Crystal  Symmetry  Case  Method  Remark  Result
gallium(III) phosphide  -  substitutional niobium impurity at the gallium site  r2SCAN  this charge state isn't settled  nearest-neighbour distance dNN of Nb (neighbour: P), charge -1 2.44 Å; displacement of Nb from the lattice site in charge state -1 0.10 Å
Al3 In1 P4  P4̄3m  substitutional niobium impurity at the aluminum site, chemically ordered alloy  r2SCAN  -  nearest-neighbour distance dNN of Nb (neighbour: P), charge +2 2.41 Å; displacement of Nb from the lattice site in charge state +2 0.02 Å; nearest-neighbour distance dNN of Nb (neighbour: P), charge +1 2.45 Å; displacement of Nb from the lattice site in charge state +1 0.01 Å; nearest-neighbour distance dNN of Nb (neighbour: P), charge 0 2.48 Å; displacement of Nb from the lattice site in charge state 0 0.01 Å